Computed values

1. amorphous HfO2 between Ti3AlC(001) electrodes, Al atom (bonded to 1 Cl at 2.24 Å and 8 Ti at 2.66 to 3.20 Å; bonded to the added Cl; 0.3 Å into the electrode from the electrode's outer plane) at Cl on O's site (1.9 Å into the amorphous HfO2 from the electrode's outer plane) in a stack: PBEsol ΔSCF on r2SCAN geometries (remark: atoms' shifts narrowly missed their lab check; one small model of the interface; the stack's own moments are left out; the frozen core made Al's shifts 12% off in test molecules) core-level Al 2p binding-energy shift (relative to the same atom without the defect) -0.27 eV, initial-state part of the Al 2p shift (relative to the same atom without the defect) -0.11 eV, final-state (screening) part of the Al 2p shift (relative to the same atom without the defect) -0.16 eV
2. amorphous HfO2 on amorphous Al2O3, Al atom (bonded to 5 O at 1.74 to 2.03 Å; 3.1 Å from the defect's centre; 0.9 Å into the amorphous Al2O3 from the interface) at an O vacancy with added H (charge +1; 0.5 Å into the amorphous HfO2 from the interface) in a stack: HSE06 ΔSCF (remark: atoms' shifts narrowly missed their lab check; one small model of the interface; includes a wider rearrangement of the stack; atoms move off their sites; the frozen core made Al's shifts 12% off in test molecules) core-level Al 2p binding-energy shift (relative to the same atom without the defect) 0.21 eV
3. Al2O3 on Al0.25Ga0.75N(0001), Al atom (bonded to 4 O at 1.77 to 1.90 Å and 1 F at 1.96 Å; bonded to the added F; 1.8 Å into the amorphous Al2O3 from the interface at the Ga face (0001) of Al0.25Ga0.75N) at a Ga dangling bond (backed by three N) with added F (charge 0; 0.2 Å into the Al0.25Ga0.75N from the interface at the Ga face (0001) of Al0.25Ga0.75N) in a stack: HSE06 ΔSCF (remark: atoms' shifts narrowly missed their lab check; one small model of the interface; the glass has partly ordered; the frozen core made Al's shifts 12% off in test molecules) core-level Al 2p binding-energy shift (relative to the same atom without the defect) 0.04 eV
4. a-Al2O3-coated a-InGaZn4O7, Al atom (bonded to 5 O at 1.76 to 1.90 Å; 4.6 Å from the defect's centre; 3.3 Å into the amorphous Al2O3 from the other interface) at an O vacancy with added H (charge +3; 3.7 Å into the amorphous Al2O3 from the interface) in a stack: r2SCAN ΔSCF on HSE06 geometries (remark: atoms' shifts narrowly missed their lab check; one small model of the interface; includes a wider rearrangement of the stack; atoms move off their sites; the passivant doesn't stay bonded at the defect; a lower structure may be missing; the frozen core made Al's shifts 12% off in test molecules) core-level Al 2p binding-energy shift (relative to the mean line inside the amorphous Al2O3 without the defect) 0.97 eV
5. amorphous Al2O3 on amorphous SiO2, Al atom (bonded to 4 O at 1.76 to 1.81 Å; 2.6 Å from the defect's centre; 3.3 Å into the amorphous Al2O3 from the interface) at an O vacancy (charge +2; 5.2 Å into the amorphous Al2O3 from the interface) in a stack: PBEsol ΔSCF on HSE06 geometries (remark: atoms' shifts narrowly missed their lab check; one small model of the interface; includes a wider rearrangement of the stack; the frozen core made Al's shifts 12% off in test molecules) core-level Al 2p binding-energy shift (relative to the mean line inside the amorphous Al2O3 without the defect) 0.83 eV, initial-state part of the Al 2p shift (relative to the mean line inside the amorphous Al2O3 without the defect) 0.77 eV, final-state (screening) part of the Al 2p shift (relative to the mean line inside the amorphous Al2O3 without the defect) 0.06 eV